Hf-Ni-Ag compound Hf2NiAg3 (P4mm, no. 99) by AM05 → DOS near EF (about ±0.2 eV) 0.472 states/eV per atom, largest atomic spin magnetic moment 0.007 μ_B
Mn-Fe compound MnFe4 (R-3m, no. 166), (0001)-oriented surface, 8.0 Å film by hybrid DFT (HSE06) → DOS near EF (about ±0.2 eV) 0.414 states/eV per atom, spin polarization near EF -34.46 %, largest atomic spin magnetic moment 3.610 μ_B
Zr-Co-Ga compound ZrCoGa (P-62m, no. 189), (10-10)-oriented surface, 19.8 Å film by DFT (r2SCAN) → DOS near EF (about ±0.2 eV) 0.727 states/eV per atom
Sr-Pd compound Sr2Pd (I4/mcm, no. 140), (101)-oriented surface, 5.1 Å film by HSE12s → DOS near EF (about ±0.2 eV) 0.557 states/eV per atom
Bi2SbTe (R-3m, no. 166), (11-20)-oriented surface, 11.5 Å film by rev-vdW-DF2 (remark: doubtful) → DOS near EF (about ±0.2 eV) 0.252 states/eV per atom
HfZr3Sb2P2 (P3m1, no. 156) by hybrid DFT (HSE06) → DOS near EF (about ±0.2 eV) 0.191 states/eV per atom
La2PdNiCu (P21/m) by SOGGA → DOS near EF (about ±0.2 eV) 0.719 states/eV per atom
Hf-Ir-Al compound HfIr5Al4 (P4/mmm, no. 123), (110)-oriented surface, 6.3 Å film by DFT (PBEsol) → DOS near EF (about ±0.2 eV) 0.627 states/eV per atom
BaGeAs, (11-20) film, about 9 Å thick by DFT (PBEsol) → DOS near EF (about ±0.2 eV) 0.373 states/eV per atom
Ag-Al compound AgAl (P6_3/m, no. 176), (0001)-oriented surface, 9.4 Å film by AM05 → DOS near EF (about ±0.2 eV) 0.282 states/eV per atom
Co-Pt-Ni compound Co3Pt2Ni4, (100) thin film, about 11 Å thick (on the ordered crystal's own axes), with Fe for the outermost Ni by DFT (PBEsol) → DOS near EF (about ±0.2 eV) 1.126 states/eV per atom, spin polarization near EF -64.45 %, largest atomic spin magnetic moment 3.072 μ_B
calcium platinum germanide CaPtGe (Imm2, no. 44) by SCAN+rVV10 → DOS near EF (about ±0.2 eV) 0.357 states/eV per atom
Nb-Pt-Al compound Nb2PtAl3 (P6_3/mmc, no. 194), (10-10)-oriented surface, 13.5 Å film by DFT (PBEsol) → DOS near EF (about ±0.2 eV) 0.536 states/eV per atom
zirconium carbide Zr3C (R-3m, no. 166), (11-20)-oriented surface, 4.9 Å film by DFT (r2SCAN) → DOS near EF (about ±0.2 eV) 1.214 states/eV per atom
Ru-Rh compound RuRh3 (I4/mmm, no. 139), (100)-oriented surface, 5.7 Å film by r²SCAN+rVV10 → DOS near EF (about ±0.2 eV) 1.394 states/eV per atom
FeCu2Al4 (R-3m), (11-20) surface, 10.2 Å film by DFT (PBEsol) → DOS near EF (about ±0.2 eV) 0.411 states/eV per atom, spin polarization near EF -9.28 %, largest atomic spin magnetic moment 1.128 μ_B
Ni6Zn2C (Fm-3m) by r²SCAN+rVV10 → DOS near EF (about ±0.2 eV) 0.185 states/eV per atom
Ag-Cu compound Ag8Cu, (100) thin film, about 9 Å thick ({731} on the underlying cubic axes) by BEEF-vdW → DOS near EF (about ±0.2 eV) 0.265 states/eV per atom
Ho-Au compound HoAu2 (I4/mmm, no. 139) by PBEsol+SOC (remark: doubtful) → DOS near EF (about ±0.2 eV) 1.375 states/eV per atom
Cr-Rh compound CrRh (Cmmm, no. 65), (100)-oriented surface, 11.4 Å film by r²SCAN+rVV10 → DOS near EF (about ±0.2 eV) 1.315 states/eV per atom
Sr-Zn-In compound Sr4ZnIn, (110) thin film, about 8 Å thick, with Cd for the outermost In by hybrid DFT (HSE06) → DOS near EF (about ±0.2 eV) 0.783 states/eV per atom
Ta-W-Mo compound Ta3W2Mo2 (P-1, no. 2), (001)-oriented surface, 11.9 Å film by r²SCAN+rVV10 → DOS near EF (about ±0.2 eV) 0.698 states/eV per atom
Pt-Zn compound PtZn3 (I4/mmm, no. 139), (100)-oriented surface, 9.5 Å film by r²SCAN+SOC (remark: doubtful) → DOS near EF (about ±0.2 eV) 0.244 states/eV per atom
V-Ni compound V2Ni3 (Cmcm, no. 63), (110)-oriented surface, 8.3 Å film by DFT (r2SCAN) → DOS near EF (about ±0.2 eV) 0.764 states/eV per atom, spin polarization near EF 28.62 %, largest atomic spin magnetic moment 1.399 μ_B
strontium platinum antimonide SrPtSb (P-6m2, no. 187), (11-20)-oriented surface, 9.0 Å film by MS-B86bl → DOS near EF (about ±0.2 eV) 0.689 states/eV per atom
tin sulfide Sn4S5 (I4/m, no. 87) by DFT (r2SCAN) → DOS near EF (about ±0.2 eV) 0.382 states/eV per atom, arithmetic mean of the Voigt and Reuss shear moduli 22.03 GPa, Hill-averaged Young's modulus 57.77 GPa, elastic constant C11 89.51 GPa, elastic constant C12 27.11 GPa, elastic constant C13 30.23 GPa
La4GeSb, (001) thin film, about 9 Å thick (on the ordered crystal's own axes), with Bi for the outermost Sb by hybrid DFT (HSE06) → DOS near EF (about ±0.2 eV) 0.917 states/eV per atom
Ti-Mo-Mn compound Ti2MoMn3, (110) thin film, about 8 Å thick, with Re for the outermost Mn by hybrid DFT (HSE06) → DOS near EF (about ±0.2 eV) 0.538 states/eV per atom
Pd7InSb2As2 (C2/m, no. 12), (001)-oriented surface, 15.1 Å film by DFT (PBEsol) (remark: doubtful) → DOS near EF (about ±0.2 eV) 0.431 states/eV per atom
V-Mo compound VMo (P4/nmm, no. 129), (110)-oriented surface, 10.8 Å film by DFT (r2SCAN) → DOS near EF (about ±0.2 eV) 0.865 states/eV per atom
W-Rh-Pt-Ni compound WRhPtNi (I-4m2, no. 119), (100)-oriented surface, 7.6 Å film by DFT (r2SCAN) → DOS near EF (about ±0.2 eV) 1.037 states/eV per atom
Zr-Zn-Al compound Zr2ZnAl (I4/mmm, no. 139), (100)-oriented surface, 6.4 Å film by TASK → DOS near EF (about ±0.2 eV) 0.814 states/eV per atom